Within MACE-MPA-0 (machine-learned potential), Mg4Zn2S3Se3 (P3m1) is found to have a C44 of 18.19 GPa, a polycrystalline Poisson's ratio ν (Hill average) of 0.328, a longitudinal wave velocity of the polycrystalline aggregate of 5.000 km/s, a speed of sound (shear waves, polycrystal) of 2.530 km/s and an elastic-constant Debye temperature TD of 292.3 K.

Within rVV10, Sn2Ge3SeTe4 (R3m) (-2.4% biaxial strain in the (11-20) plane, other dimensions held) is found to have a calculated smallest direct gap of 0.462 eV.

ordered AgTe0.25S1.75 (P1, no. 1) (+3.6% biaxial strain in the (001) plane) was studied in PBEsol, where its min. optical phonon freq. at Γ (imag. as negative) equals 24.71 cm-1.

Within vdW-DF3-opt2, W3Te4 (tungsten telluride) (P6_3/m, no. 176) is found to have an electronic DOS in a window of about ±0.4 eV centered on the Fermi energy of 0.579 states/eV per atom.

Within rSCAN, In2AlNAs2 (P3m1, no. 156) is found to have an E_f of -0.32 eV/atom.

ordered Cd0.75Zn0.25S (P-43m, no. 215) (at 6 GPa) was studied in B3LYP, where its calculated band-gap energy equals 2.88 eV.

Within PBEsol, the Hf-Ti-W compound HfTiW (Imma, no. 74) is found to have an electrical resistivity at 300 K of 73.1 μΩ cm.

TaVS5 (tantalum vanadium sulfide) (P-1, no. 2) was studied in PBEsol, where its electronic DOS in a window of about ±0.4 eV centered on the Fermi energy equals 0.509 states/eV per atom.

Within GAM, LiSrP (lithium strontium phosphide) (P4/nmm, no. 129) (remark: doubtful) is found to have an average high-frequency dielectric constant of 8.121 and a directionally averaged long-wavelength refractive index of 2.850.

Within PBEsol, the V-Pd-Ag compound VPd2Ag (P4/mmm, no. 123) is found to have a C13 of 140.7 GPa, a C33 of 244.3 GPa, a C44 of 83.52 GPa, a polycrystalline Poisson's ratio ν (Hill average) of 0.332, a longitudinal wave velocity of the polycrystalline aggregate of 5.039 km/s and a speed of sound (shear waves, polycrystal) of 2.529 km/s.

Within r2SCAN+D3(BJ), In3Ga3Se2STe3 (P1, no. 1) is found to have a mh* (harmonic average over directions) of 0.289 m₀, a highest zone-center phonon frequency of the computed cell of 301.0 cm-1 and a ΔE_mix vs. Cm InGaSeTe and Cm InGaSTe of -0.144 meV/atom.

Within TM, the Ta-Au compound TaAu2 (I4/mmm, no. 139) is found to have an atomic volume of 17.0 Å3/atom.

BeZn4S4Te (R3m, no. 160) was studied in HSEsol, where its calculated band-gap energy equals 1.21 eV.

Within rVV10, ordered NbSe0.5S1.5 (Cm, no. 8) is found to have an electronic DOS in a window of about ±0.4 eV centered on the Fermi energy of 0.720 states/eV per atom and a highest zone-center phonon frequency of the computed cell of 362.4 cm-1.

Within MS-PBEl, CoCrN2 (cobalt chromium nitride) (P6_3mc, no. 186) (on the lattice of CoMoN2) is found to have a magnetic moment per atom of 0.66 Bohr magnetons per atom.

Within sX-LDA, ScAlBi2O6 (scandium aluminum bismuth oxide) (Cm, no. 8) (remark: doubtful: it includes the strain energy of another functional's geometry) is found to have a ΔE_mix vs. C2/m ScBiO3 and C2/m AlBiO3 of 26.93 meV/atom.

Within PBEsol, NaAuC2 (C2/m) is found to have an atomic volume of 17.9 Å3/atom.

the Sc-Rh-Au compound ScRhAu2 (I4/mmm, no. 139) was studied in r2SCAN-L, where its atomic volume equals 17.0 Å3/atom.

ordered Hf0.25Zr0.5Ti0.25N (Pmm2, no. 25) was studied in SevenNet-l3i5 (machine-learned potential), where its atomic volume equals 11.5 Å3/atom.

Within LDA, ordered Mg0.25Zn0.75Te0.25S0.5Se0.25 (Amm2, no. 38) is found to have a mh* (harmonic average over directions) of 0.335 m₀.

As4Se3 (R-3m, no. 166) (at 3 GPa) was studied in sX-LDA, where its atomic volume equals 20.1 Å3/atom.

Within PBEsol, rock-salt ZrC (Fm-3m) is found to have an electronic DOS in a window of about ±0.4 eV centered on the Fermi energy of 0.159 states/eV per atom, a shear modulus (VRH average) of 170.5 GPa, an E_VRH of 412.6 GPa, a C11 of 497.1 GPa, a C12 of 106.9 GPa and a C44 of 155.9 GPa. In the lab, it shows a shear modulus of 168 GPa (average shear modulus), a Young's modulus of 402 GPa, a C11 of 470 GPa (rock salt (B1)), a C12 of 98.7 GPa (cubic, single crystal, 298 K) and a C44 of 159.3 GPa (cubic, single crystal, 298 K).

B2PAs (I-42d, no. 122) (+1.6% biaxial strain in the (100) plane, other dimensions held) was studied in PBEsol, where its E_strain equals 7.417 meV/atom and its mean in-plane stress σ∥ (positive = tensile) equals 5.812 GPa.

Within r²SCAN, CsLaSe2 (P-3m1) is found to have a ρ of 4.846 g/cm³, a ⟨dNN⟩ of 3.208 Å, a lattice parameter a of 4.452 Å, a cell length c of 8.578 Å and an average distance from the La site to its 6 nearest neighbors of 3.045 Å.